Computed values

crystal, symmetry, system, functional, remark, pair association energy (negative favors association) [eV]
triclinic Ca₃Na₆Ge₃Se₂Br₁₆, "P1, No. 1", two solute atoms near each other, r²SCAN, -, -1.043
Nb9Pd25Ge2, Immm, middle pair, HISS, doubtful: it includes the strain energy of another functional's geometry, 0.047
orthorhombic ZnNb₆BaO₉, "Pmm2, No. 25", middle dopant–dopant configuration, HSE, doubtful: it includes the strain energy of another functional's geometry, 0.182
monoclinic NiMg₄B₁₅, "Cm, No. 8", two solute atoms near each other, r²SCAN, doubtful: the reference from which the result counts may be unsound, -0.972
Nb9Te16Se2, P1, close pair, SCAN+rVV10, doubtful: it includes the strain energy of another functional's geometry, -0.086
triclinic Re₃Ta₃S₁₁Cl, "P1̄, No. 2", two widely spaced dopants, HSE06+D3(BJ), doubtful: it includes the strain energy of another functional's geometry, 0.129
Ga3Al10Zn2P6As9, P1, close pair, HSE, doubtful: it includes the strain energy of another functional's geometry, -0.080
monoclinic Ga₂Ag₂Mg₂Se₅I, "Cc, No. 9", two widely spaced dopants, r²SCAN, doubtful, -0.018